| compound | system | method | remark | result |
|---|---|---|---|---|
| reaction MoH2Cp2* → MoH2(Cp)* + (Cp)* on Si-terminated hexagonal MoSi2(10-11) | - | optB88-vdW//rev-vdW-DF2 | this method puts whole depositions too far uphill | reaction energy (each species adsorbed separately) -1.40 eV |
| SiClF₃ adsorbate on Ru/Si-terminated RuSi(110) in the CsCl structure | - | rev-vdW-DF2 | this method missed its lab check | adsorption energy (negative if bound) -0.26 eV; formation energy (against HF(g), SiH4(g), HCl(g) and H2(g)) -4.90 eV |
| CH₃CHCH/TaSi₂(101̄2) (Si-terminated) | - | RPBE//rev-vdW-DF2 | the same calculation in rev-vdW-DF2 missed its lab check | formation energy (against CH4(g) and H2(g)) 2.99 eV |
| anatase TiO2 with 2 Ga for Ti and 2 Ta for Ti in 8 formula units | lowest arrangement found, stress-free | DFT-LDA | the same calculation in r2SCAN+rVV10 missed its lab check; these methods wrongly put other TiO2 phases below rutile | energy relative to the rutile phase 0.9 meV per formula unit |